Simulation summary

mBJ gives Pb substituting for Mn in YMn3Al4O12 (space group Im-3) (1 in 6) (remark: not the ground state; doubtful: the moment doesn't fit the electron count, so bands are partly filled on this k-mesh) a net spin magnetization integrated over the cell of 20.02 Bohr magnetons and a largest single-site spin moment (m_max) of 3.640 Bohr magnetons.